DFT results

In$_{2}$NP (space group No. 156), (11$\bar{2}$0) face, film thickness 5.8 Å | LAK | electron affinity (EA) 4.61 eV
GaAlSb$_{2}$ (space group No. 8), (010) face, film thickness 6.6 Å | LDA | electron affinity (EA) 4.74 eV
tetragonal SrC2 (space group I4/mmm), (110) surface, 11.6 Å film | r2SCAN+D3(BJ) | electron affinity (EA) 2.80 eV
YAgSe$_{2}$ (space group No. 156), (11$\bar{2}$0) face, film thickness 4.1 Å | LDA | electron affinity (EA) 3.91 eV
zinc-blende AlAs (space group F-43m), (110) surface, 16.1 Å film | WC | electron affinity (EA) 4.34 eV [measured: AlAs (F-43m): electron affinity = 3.5 eV (300 K)]
cassiterite (SnO$_{2}$), (110) face, film thickness 6.7 Å | HSE06@PBE | electron affinity (EA) 6.49 eV [measured: SnO2 (P42/mnm): electron affinity = 4.5 eV]
GaSBr (space group No. 59), 2D sheet, 2-layer | HSE06@PBE | electron affinity (EA) 4.74 eV
In2PSb (space group P3m1), (11-20) surface, 13.3 Å film | PBE | electron affinity (EA) 4.18 eV